We ran DFT-PBEsol on Ca3Al4Cd2 (space group P-62m, hexagonal) and found that its formation energy is -0.3 eV/atom. We ran r2SCAN+SOC on InAlB2Sb2P2 (space group Pmm2) and found that its formation energy is 0.1 eV/atom. We ran DFT (r2SCAN) on HfTiN2 (space group Pmmn, orthorhombic) and found that its formation energy is -1.9 eV/atom. We ran r2SCAN+SOC on Rb2Au2Se3S (space group Amm2, orthorhombic) (remark: doubtful: it includes the strain energy of another functional's geometry) and found that its formation energy is -0.7 eV/atom. When MgPb3O4 (space group P-43m) is calculated with MACE-MPA-0 (machine-learned potential), the formation energy is -1.4 eV/atom. When Ca2RuH6 (space group Fm-3m, cubic) is calculated with DFT (LDA), the formation energy is -0.8 eV/atom. We ran DFT (r2SCAN) on Mg2Cd2SeS3 (space group Imm2) and found that its formation energy is -1.2 eV/atom. We ran hybrid DFT (HSE06) on LuNbO4 (space group P4/nbm, tetragonal) and found that its formation energy is -3.3 eV/atom. When CaMg2Cd3 (space group P4/mmm, tetragonal) is calculated with DFT (LDA) (remark: doubtful: it includes the strain energy of another functional's geometry), the formation energy is -0.2 eV/atom. We ran DFT (LDA) on YRhC2 (space group Amm2, orthorhombic) and found that its formation energy is -0.4 eV/atom. We ran hybrid DFT (HSE06) on Sr3PbO4 (space group Pm-3m, cubic) and found that its formation energy is -2.3 eV/atom. When V6RhNi (space group Pm-3, cubic) is calculated with DFT (LDA), the formation energy is -0.2 eV/atom. When Rh3NiGa2 (space group P-3m1) is calculated with PET-OMat-S (machine-learned potential), the formation energy is -0.5 eV/atom. We ran hybrid DFT (HSE06) on CaMgS2 (space group P4/mmm, tetragonal) and found that its formation energy is -1.9 eV/atom. When PbZn3Se4 (space group P-43m, cubic) is calculated with r2SCAN+rVV10+SOC, the formation energy is -0.6 eV/atom. We ran DFT (LDA) on TiRu5 (space group Cmmm, orthorhombic) (remark: doubtful: it includes the strain energy of another functional's geometry) and found that its formation energy is -0.1 eV/atom. When Ti2NbCu3 (space group P-6m2, hexagonal) is calculated with hybrid DFT (HSE06) (remark: doubtful: it includes the strain energy of another functional's geometry), the formation energy is 0.3 eV/atom. We ran DFT (LDA) on AgAlS2 (space group R3m, rhombohedral) (remark: doubtful: it includes the strain energy of another functional's geometry) and found that its formation energy is -0.8 eV/atom. When LaNbO4 (space group F-43m) is calculated with hybrid DFT (HSE06), the formation energy is -3.1 eV/atom. When SrCaF4 (space group I41/amd) is calculated with DFT (LDA), the formation energy is -4.5 eV/atom. When TaNb3W2C3 (space group P3m1) is calculated with rVV10 (remark: doubtful: it includes the strain energy of another functional's geometry), the formation energy is -0.4 eV/atom. When Sr3CaF8 (space group I4/mmm) is calculated with SevenNet-0 (machine-learned potential), the formation energy is -3.9 eV/atom. When RbTaSBr4 (space group C2, monoclinic) is calculated with optB88-vdW, the formation energy is -1.6 eV/atom. When NbRuRhCu (space group Pmmm, orthorhombic) is calculated with hybrid DFT (HSE06), the formation energy is -0.3 eV/atom. When Cu2InGaSe4 (space group I-42m, tetragonal) is calculated with DFT-PBEsol, the formation energy is -0.4 eV/atom. We ran DFT (r2SCAN) on Cd8Se3Te5 (space group P3m1) and found that its formation energy is -0.6 eV/atom. We ran DFT-PBEsol on ZnInGaGeN4 (space group Pm, monoclinic) and found that its formation energy is -0.2 eV/atom. We ran hybrid DFT (HSE06) on Pb2HgZnTe4 (space group Pmm2, orthorhombic) and found that its formation energy is -0.3 eV/atom. When Sc2InN3 (space group C2/m, monoclinic) is calculated with DFT-PBEsol, the formation energy is -1.3 eV/atom. We ran TPSS on Cs2PtF4Cl2 (space group I4/mmm, tetragonal) (remark: doubtful: it includes the strain energy of another functional's geometry) and found that its formation energy is -1.8 eV/atom. When HfZnIn (space group P63/mmc) is calculated with WC (remark: doubtful: it includes the strain energy of another functional's geometry), the formation energy is -0.2 eV/atom. When ZrGe2N4 (space group R3m) is calculated with DFT (LDA), the formation energy is -0.7 eV/atom.